First-principles data

We ran MACE-MPA-0 (machine-learned potential) on a 2D form of AsSbSeTe2 (+3% in-plane biaxial strain) (remark: without LO-TO splitting) and found that its maximum zone-center phonon frequency (no LO-TO splitting) is 193 1/cm.
When IrPtCoRu in P4mm (fixed RuCoPtNi cell) is calculated with r2SCAN+rVV10 (remark: doubtful), the magnetic moment is 0.5 μB/atom.
We ran HSE06@PBE on LiRb5S6 in Amm2 and found that its calculated smallest valence-to-conduction band gap at the same k-point is 2.622 eV.
When SnCdF4 in R-3m is calculated with GLLB-SC, the harmonic average of the effective mass of holes over crystal directions is 2.829 m_e.